Computed values

Crystal, Symmetry, System, Functional, Remark, Aluminum-27 A-tensor principal value closest to zero [MHz], Intermediate-magnitude principal value of the ²⁷Al hyperfine tensor [MHz], ²⁷Al principal hyperfine constant A_ii (largest in magnitude) [MHz]
wurtzite AlN, No. 186, "point defect W_Al, charge +1, spin 1, about C3v symmetry, nucleus: Al with 4 N at 1.86 to 1.92 Å, 2.96 Å from the atom with the most spin, mean of 3 alike", DFT-HSE06, the isotropic part lacks core polarization, 16.5, 17.2, 19.4
alpha-Al2O3, R-3c, "Rh on Al's site, charge -2, spin 1, about C3 symmetry, nucleus: Al with 6 O at 1.78 to 2.00 Å, 3.59 Å from the atom with the most spin, mean of 3 alike", DFT-HSE06, the isotropic part lacks core polarization, 0.66, 1.15, 2.12